Computed values

Sr3P4 [Fdd2], (010) facet, slab thickness = 8.6 Å
functional: HSE06@PBE
theoretical smallest direct gap: 1.727 eV

ordered GeTe0.5Se0.5 [Pmc21], free-standing 2D crystal, 2-layer-thick film
functional: vdW-DF-cx
remark: doubtful: the cells may differ in a second way, such as a distortion that only some of them made, so their differences needn't come from the stated change
hole mass (harmonic mean over directions): 0.190 m_e

ordered Ta0.75Nb0.25S2, free-standing 2D crystal
functional: r2SCAN
theoretical band gap: 0.00 eV

Ta2Mo2AsP3 [Cm], neutral molybdenum vacancy (V_Mo) (site 1 of 2), 24-atom simulation cell, with respect to the elemental phases
functional: PBEsol
formation energy: 2.47 eV

ScAl3N4 [Cm], (010) surface, 4.8 Å film
functional: optB88-vdW
electron affinity: 2.87 eV

Ni2B [I4/mcm], (101) facet, slab thickness = 6.5 Å
functional: PBE
surface energy: 2.24 J/m2

PtNiTe2 [R3m], (11-20) facet, slab thickness = 5.8 Å
functional: PBEsol
mean distance to the nearest neighbour: 2.501 Å
distance between the film's outermost nuclei: 4.262 Å
shortest distance between two atoms: 2.420 Å

GeSi5C6 [P3m1], neutral interstitial copper atom (Cu_i), 48-atom supercell
functional: PBE
theoretical widest gap near the Fermi level: 1.682 eV
theoretical gap between filled and empty levels: 0.000 eV

hexagonal MoTe2, iodine substitutional on tellurium (I_Te), sublattice concentration 1/16
functional: PET-OMat-S (machine-learned potential)
remark: doubtful: it includes the strain energy of another functional's geometry
substitution energy: 0.67 eV

ordered InP0.6As0.4 [Imm2], (100) facet, slab thickness = 4.3 Å
functional: PBE
ionization potential: 5.27 eV

YInAlN3 [P3m1], titanium substitutional on aluminum (Ti_Al), sublattice concentration 1/9
functional: PBE
remark: doubtful: the moment doesn't fit the electron count, so bands are partly filled on this k-mesh
theoretical widest gap near the Fermi level: 1.209 eV
theoretical gap between filled and empty levels: 0.000 eV

Bi2Sb2Se3Te3 [Pm], free-standing 2D crystal, 2-layer-thick film
functional: HSE06+D3(BJ)
remark: doubtful
ionization potential: 5.23 eV

Li4Ga4Al2SnGe [Cm]
functional: PBEsol
volume: 18.4 Å³/atom

Sn2Si9Ge [Fmm2]
functional: PET-MAD-S 1.6 (machine-learned potential)
shear modulus (Hill average): 35.94 GPa
Young's modulus (Hill average): 92.17 GPa
highest zone-centre vibration of the computed cell: 473.7 cm⁻¹
energy of mixing from SnSi3 and Si3Ge in the Fmm2 structure: 4.943 meV/atom
Poisson's ratio (Hill average): 0.282
Vickers hardness (empirical estimate): 5.427 GPa

orthorhombic CoTe2 [Pnnm], (001) facet, slab thickness = 7.8 Å
functional: PBE
spin polarisation near the Fermi level: -25.64 %

rutile (TiO2), chlorine substitutional on oxygen (Cl_O), sublattice concentration 1/16
functional: PBE+U
largest spin moment on one atom: 0.384 μB

HfGeO4 [Pc]
functional: PBE
mean distance from Ge to its 5 nearest neighbours: 1.885 Å

Al4P3As [R3m], (11-20) surface, 3.9 Å film
functional: PBE+D3(BJ)
electron affinity: 3.74 eV

TaW [Cmmm], (100) facet, slab thickness = 8.1 Å
functional: PBE
mean distance to the nearest neighbour: 2.691 Å
distance between the film's outermost nuclei: 6.309 Å
shortest distance between two atoms: 2.630 Å

WMo2 [Fmmm], (001) surface, 13.3 Å film
functional: PBEsol
surface energy: 3.16 J/m2

BiSbSeTe2 [R3m], free-standing 2D crystal, 2-layer-thick film
functional: PBE+D3(BJ)
theoretical smallest direct gap: 0.503 eV

ordered Cs0.25K0.75Cl [Im-3m]
functional: r2SCAN
theoretical band gap: 5.59 eV

In5Ga3Al2As10 [Pm]
functional: PBE
mean distance from In to its 4 nearest neighbours: 2.654 Å
mean distance from Ga to its 4 nearest neighbours: 2.512 Å

WMoGeSi3 [P4mm], neutral Si vacancy (next to 1 Ge, 1 Mo, 4 Si and 4 W), 24-atom cell
functional: LDA
mean outward shift of the defect site's first shell of neighbours: -0.033 Å
largest shift of a host atom: 0.178 Å

cubic SrF2 [Fm-3m], (110) facet, slab thickness = 16.3 Å
functional: PET-MAD-S 1.6 (machine-learned potential)
surface energy: 0.67 J/m2
expt.: SrF2 (fluorite, Fm-3m): surface energy = 0.356 J/m² (controlled cleavage)

In5GaAl4Sb10 [Pm]
functional: PET-OMAD-S (machine-learned potential)
shear modulus (Hill average): 23.06 GPa
Young's modulus (Hill average): 59.18 GPa
highest zone-centre vibration of the computed cell: 310.4 cm⁻¹
energy of mixing from Ga3Al2Sb5 and In3Al2Sb5 in the Cm structure: 2.117 meV/atom

BaPb3 [R-3m], (0001) surface, 22.9 Å film
functional: r2SCAN
work function: 3.08 eV

pyrite-type RhSe2, antimony substitutional on selenium (Sb_Se), x_Sb = 6.25%
functional: PBE
lattice constant a: 6.118 Å
mean distance from the doped site to its 4 nearest neighbours: 2.606 Å
change in volume per atom: 1.046 %

Ta2WMo2 [Fmmm]
functional: PET-OMAD-S (machine-learned potential)
shear modulus (Hill average): 72.45 GPa
Young's modulus (Hill average): 196.6 GPa

ZnSnAsSb [R3m], (11-20) surface, 4.3 Å film
functional: BLYP
electron affinity: 3.97 eV

H4CdZnO4 [P2/m]
functional: r2SCAN+D3(BJ)
theoretical smallest direct gap: 2.608 eV

CuPt-ordered GaInAs2 [R3m], (11-20) surface, 8.3 Å film
functional: r2SCAN
surface energy: 0.57 J/m2